Computed values

compound, space group, case, theory, remark, defect formation energy [eV]
Pt3Cu2, No. 83, "neutral vacancy on the copper sublattice, 30-atom cell, Pt-rich", HSE06, doubtful: it includes the strain energy of another functional's geometry, 1.2
TiSi3O8, No. 5, "neutral silicon self-interstitial, 24-atom cell, from the pure elements", SevenNet-0 (machine-learned potential), -, 3.4
ZrTa2NbN4, No. 187, "neutral vacancy on the niobium sublattice, 32-atom cell, from the pure elements", PBEsol, -, 2.4
PdIn, No. 191, "neutral palladium self-interstitial, 36-atom cell, In-rich", PET-OMat-S (machine-learned potential), -, 1.2
Mg2Cu5Ga4, No. 69, "neutral antisite copper on the magnesium sublattice, 33-atom cell, from the pure elements", SevenNet-0 (machine-learned potential), -, 0.6
CsMnF4, No. 85, "neutral vacancy on the manganese sublattice, 24-atom cell, from the pure elements", LDA, doubtful: it includes the strain energy of another functional's geometry, 7.4
Ca4Bi6O13, No. 38, "neutral lithium interstitial, 46-atom cell, from the pure elements", BEEF-vdW, doubtful: it includes the strain energy of another functional's geometry, -0.3
Ti2MoAu, No. 123, "neutral vacancy on the gold sublattice, 32-atom cell, from the pure elements", HSE06, doubtful: it includes the strain energy of another functional's geometry, 2.4
ordered ZnS0.125Se0.875, No. 160, "neutral antisite sulfur on the selenium sublattice (site 7 of 7), 48-atom cell, from the pure elements", vdW-DF-cx, doubtful: it includes the strain energy of another functional's geometry, -0.4
Zn7S6Se, R3m, "neutral S vacancy (site 3 of 6), 42-atom cell, from the pure elements", HSE06, doubtful: it includes the strain energy of another functional's geometry, 3.8
HfZrO2Se2, No. 25, "neutral antisite hafnium on the zirconium sublattice, 24-atom cell, from the pure elements", rev-vdW-DF2, doubtful: it includes the strain energy of another functional's geometry, -0.4
Ca2Ir4ZnGe3, P-4m2, "neutral Ca vacancy, 30-atom cell, from the pure elements", BEEF-vdW, doubtful: it includes the strain energy of another functional's geometry, 3.2
InGa2PAs2, Cm, "neutral Ga vacancy (next to 2 As and 2 P), 36-atom cell, from the pure elements", vdW-DF2, doubtful: it includes the strain energy of another functional's geometry, 2.3
LaIr6Sn4, P-6m2, "neutral Ar interstitial, 33-atom cell, from the pure elements", HSE06, doubtful: it includes the strain energy of another functional's geometry, 7.7
V4GeSiN2, P-6m2, "neutral V vacancy (site 2 of 2), 32-atom cell, from the pure elements", PET-MAD-S 1.6 (machine-learned potential), -, 0.9
cubic cesium cadmium chloride, No. 221, "neutral hydrogen interstitial, 35-atom cell, from the pure elements", PBEsol, -, 1.3
Pd6NiAg, No. 123, "neutral antisite nickel on the palladium sublattice (next to 2 Ag, 2 Ni and 8 Pd), 32-atom cell, from the pure elements", SevenNet-0 (machine-learned potential), -, 0.2
Mg2HfPd9, No. 123, "neutral antisite palladium on the magnesium sublattice, 48-atom cell, from the pure elements", r2SCAN, -, 1.6
HfZrS3Te, P-3m1, "neutral S-on-Hf antisite, 36-atom cell, from the pure elements", rVV10, -, 6.3
BiGaSe3, No. 2, "neutral vacancy on the selenium sublattice (next to 3 Bi), 30-atom cell, from the pure elements", PBEsol, -, 1.2
La2Ir4CuGa3, No. 115, "neutral antisite gallium on the iridium sublattice (site 1 of 3), 30-atom cell, from the pure elements", HSE06, doubtful: it includes the strain energy of another functional's geometry, 1.0
PdAuAg4, No. 12, "neutral antisite gold on the palladium sublattice, 36-atom cell, from the pure elements", LDA, doubtful: it includes the strain energy of another functional's geometry, -0.1
Mg2Sn3ZnO6, No. 6, "neutral vacancy on the magnesium sublattice (site 2 of 2), 24-atom cell, from the pure elements", PET-OMat-S+D3(BJ) (machine-learned potential), -, 5.3
PbGe2F6, No. 12, "neutral lead self-interstitial, 36-atom cell, from the pure elements", LDA, doubtful: it includes the strain energy of another functional's geometry, 2.5